A surface Al atom (bonded to 4 O; 2.9 Å below the surface's top heavy atom; one of 2 alike) of amorphous Al2O3 with 7.2 F per nm² was studied in HSE06 ΔSCF on r2SCAN+rVV10 geometries (remark: its lab check passed, but had no case like this; one small patch, and a learned potential made the glass; the surface is metastable, as it has a lower form), where its Al 2p3/2 binding energy shift relative to the substrate peak equals -0.68 eV.